First-principles data

Formula; Symmetry; Theory; me* [m₀]
Sr4HfGe3O12; P-1, No. 2; PBEsol; 0.39